Simulation summary

Calculations on Hf2TaGe6 (C222) with DFT-r2SCAN yield a calculated energy band gap of 0.00 eV.
With DFT-HSE06, we obtain for YAg2ScSe4 (P2/m) a calculated energy band gap of 2.08 eV.
Calculations on CaMg9Ga3 (C2/m) with DFT-r2SCAN yield a calculated energy band gap of 0.00 eV.
Calculations on tricopper phosphide (P6₃cm) with DFT-HSE06 yield a calculated energy band gap of 0.00 eV.
Calculations on TiMnBa₂Se₆ (P3̄m1) with r²SCAN+rVV10 yield a calculated energy band gap of 0.00 eV.
With DFT-r2SCAN, we obtain for ZrCuSn (P63/mmc) a calculated energy band gap of 0.00 eV.
Calculations on YPt2In (P21/m) with DFT-r2SCAN yield a calculated energy band gap of 0.00 eV.
With DFT-HSE06, we obtain for CoFrCl₃ (P6₃/mmc) a calculated energy band gap of 4.35 eV.
Calculations on Bi₃KO₄Cl₂ (Amm2) with DFT-HSE06 yield a calculated energy band gap of 3.55 eV.
With DFT-r2SCAN, we obtain for Y4Ni2Zn5 (P2/m) a calculated energy band gap of 0.00 eV.
Calculations on Al₂Zn₃Zr₃ (Cmcm) with DFT-r2SCAN yield a calculated energy band gap of 0.00 eV.
Calculations on IrLiRb₂F₆ (Fm3̄m) with DFT-r2SCAN yield a calculated energy band gap of 2.86 eV.
Calculations on Co₅HfY₄ (P4/mmm) with DFT-r2SCAN yield a calculated energy band gap of 0.00 eV.
With DFT-HSE06, we obtain for Ag₃Rb₂CsSb₂ (R3̄m) a calculated energy band gap of 1.67 eV.
With DFT-r2SCAN, we obtain for Ta₂AmBa₃O₉ (P3̄m1) a calculated energy band gap of 0.00 eV.
With DFT-r2SCAN, we obtain for CuK₃H₄ (Pmmn) a calculated energy band gap of 2.65 eV.
Calculations on ZrPTe (Immm) with DFT-r2SCAN yield a calculated energy band gap of 0.00 eV.
Calculations on InSb2Se (Pm) with DFT-HSE06 yield a calculated energy band gap of 0.00 eV.
With DFT-HSE06, we obtain for TiCr₂Sr₃O₉ (C2) a calculated energy band gap of 2.27 eV.
With DFT-HSE06, we obtain for IrBa₄Br₃ (P2/c) a calculated energy band gap of 0.00 eV.
Calculations on VCaBaF₆ (P3̄1c) with DFT-HSE06 yield a calculated energy band gap of 3.26 eV.
With DFT-r2SCAN, we obtain for CrW₅V₄ (P4/mmm) a calculated energy band gap of 0.00 eV.
With DFT-HSE06, we obtain for Rb3KCaCl6 (R-3c) a calculated energy band gap of 6.57 eV.
Calculations on K₂PtC₂O₆ (C2/m) with DFT-HSE06 yield a calculated energy band gap of 3.17 eV.